DFT results

optB86b-vdW predicts that Fe₄Ir₂GaGe (P-4m2, no. 115) has a magnetic moment per atom of 1.22 μB/atom.